When the reaction O-H* + Ru(EtCp)2 → O-Ru(EtCp)* + EtCpH (Ru(EtCp)2 = bis(ethylcyclopentadienyl)ruthenium) at a full inhibitor layer of (dimethylamino)trimethylsilane (bound by SiMe3(NMe2) + H* → SiC3H9* + C2H7N; 2.8 per nm²), less one molecule per cell, on amorphous SiO₂ with 4.1×10¹⁴ OH/cm² (supercell area of 1.45 nm²) is calculated with rev-vdW-DF2//r2SCAN+rVV10 (remark: not checked against measurements; one patch of a glass that a learned potential made; the slab has a lower form), the transition-state level, with the zero of energy at the separated reactants is 1.85 eV, the transition-state energy relative to the adsorbed state is 2.53 eV, the reaction energy with the products still adsorbed, referenced to the separated reactants is 0.80 eV and the reaction energy from the separated reactants to the separated products is 2.07 eV.
When the reaction Hf(NEtMe)4 → Hf(NEtMe)3* + NEtMe* (Hf(NEtMe)4 = tetrakis(ethylmethylamido)hafnium) at a full inhibitor layer of aniline (bound by aniline → C6H6N* + ½ H2; 1.9 per nm²) on clean Ru(0001) (supercell area of 1.57 nm²) is calculated with optB88-vdW//r2SCAN+rVV10 (remark: not checked against measurements), the transition-state level, with the zero of energy at the separated reactants is 0.51 eV, the transition-state energy relative to the adsorbed state is 1.87 eV, the ΔETS = ETS(with inhibitor) − ETS(without inhibitor), best site on each surface is 2.82 eV and the reaction energy with the products still adsorbed, referenced to the separated reactants is -0.98 eV.
We ran rev-vdW-DF2//r2SCAN+rVV10 on the reaction [C5H7O2]* + Mo(C6H6)2 → [C5H7O2]Mo(C6H6)* + C6H6 at a full inhibitor layer of acetylacetone (enol) (bound by Hacac + NH2* → C5H7O2* + NH3; 3.4 per nm²), less one molecule per cell, on amorphous Si3N4 with 4.3 NH2 and 4.3 NH per nm² (1.16 nm² cell) (remark: not checked against measurements; a structure isn't fully relaxed; from a constrained structure, not a true saddle; its edge-sharing tetrahedra may be unusually reactive; one patch of a glass that a learned potential made; the slab has a lower form) and found that its transition-state level, with the zero of energy at the separated reactants is 0.64 eV.
We ran HSE06-D3(BJ)//r2SCAN+rVV10 on the reaction MoCl5 → MoCl4* + Cl* at a full inhibitor layer of iodoethane (bound by EtI + H* → C2H5* + HI; 4.5 per nm²), less one molecule per cell, on amorphous Al2O3 with 7.2 OH per nm² (1.11 nm² cell) (remark: not checked against measurements; a higher saddle may lie on the way; an unconfirmed saddle; one patch of a glass that a learned potential made; the slab has a lower form) and found that its transition-state level, with the zero of energy at the separated reactants is -0.45 eV, its transition-state energy relative to the adsorbed state is 0.39 eV and its ΔETS = ETS(with inhibitor) − ETS(without inhibitor), best site on each surface is 1.51 eV.
When the reaction [C5H7O2]* + HfCp2Me2 → Me* + [C5H7O2]Hf(C5H5)2Me* (HfCp2Me2 = bis(cyclopentadienyl)dimethylhafnium) at a full inhibitor layer of acetylacetone (enol) (bound by Hacac + OH* → C5H7O2* + H2O; 3.3 per nm²) on amorphous HfO₂ with 6.7×10¹⁴ OH/cm² (supercell area of 1.19 nm²) is calculated with HSE06-D3(BJ)//r2SCAN+rVV10 (remark: not checked against measurements; a higher saddle may lie on the way; an unconfirmed saddle; one patch of a glass that a learned potential made), the transition-state level, with the zero of energy at the separated reactants is 1.15 eV and the transition-state energy relative to the adsorbed state is 1.84 eV.
We ran optB88-vdW//r2SCAN+rVV10 on the reaction [C4H9S]* + Ru(EtCp)2 → EtCp* + [C4H9S]Ru(EtCp) (Ru(EtCp)2 = bis(ethylcyclopentadienyl)ruthenium) at a full inhibitor layer of butanethiol (bound by BuSH → C4H9S* + ½ H2; 6.1 per nm²), less one molecule per cell, on bare Cu(111) (1.48 nm² cell) (remark: not checked against measurements; a higher saddle may lie on the way; an inhibitor lifts off the surface, over an unknown barrier; an unconfirmed saddle; includes a rearrangement of the surface; the top may be a constrained point on the way into the layer) and found that its transition-state level, with the zero of energy at the separated reactants is 1.82 eV and its transition-state energy relative to the adsorbed state is 2.84 eV.
We ran r2SCAN+rVV10 on the reaction HfCp2Cl2 → Hf(C5H5)Cl2* + C5H5* (HfCp2Cl2 = dichlorobis(cyclopentadienyl)hafnium) on bare Pt(111) (1.07 nm² cell) (remark: this method missed its lab check on barriers; its electronic state is in doubt; the saddle covers only part of the step; the saddle may be that of another motion) and found that its transition-state level, with the zero of energy at the separated reactants is -1.18 eV.
When the reaction [C2H5O]* + Mo(NtBu)2(NMe2)2 → NMe2* + [C2H5O]Mo(NtBu)2(NMe2) (Mo(NtBu)2(NMe2)2 = bis(tert-butylimido)bis(dimethylamido)molybdenum) at a full inhibitor layer of ethanol (bound by EtOH → C2H5O* + ½ H2; 5.9 per nm²) on clean Mo(110) (supercell area of 1.54 nm²) is calculated with rev-vdW-DF2//r2SCAN+rVV10 (remark: not checked against measurements; from a constrained structure, not a true saddle), the transition-state level, with the zero of energy at the separated reactants is 1.34 eV and the transition-state energy relative to the adsorbed state is 1.98 eV.
We ran rev-vdW-DF2//r2SCAN+rVV10 on the reaction AlMe3 → C3H8Al* + H* (by C-H scission; AlMe3 = trimethylaluminium) at a full inhibitor layer of butanethiol (bound by BuSH → C4H9* + S* + ½ H2; 2.7 per nm²) on bare W(110) (1.48 nm² cell) (remark: not checked against measurements; the inhibitors move aside, over an unknown barrier) and found that its transition-state level, with the zero of energy at the separated reactants is 0.45 eV, its transition-state energy relative to the adsorbed state is 1.29 eV and its ΔETS = ETS(with inhibitor) − ETS(without inhibitor), best site on each surface is 1.86 eV.
We ran rev-vdW-DF2//r2SCAN+rVV10 on the reaction MoCl5 → MoCl4* + Cl* at a full inhibitor layer of aniline (bound by aniline + OH* → C6H6N* + H2O; 2.7 per nm²) on amorphous TiO₂ with 4.1×10¹⁴ OH/cm² (supercell area of 1.46 nm²) (remark: not checked against measurements; one patch of a glass that a learned potential made) and found that its transition-state level, with the zero of energy at the separated reactants is -0.79 eV and its ΔETS = ETS(with inhibitor) − ETS(without inhibitor), best site on each surface is 0.32 eV.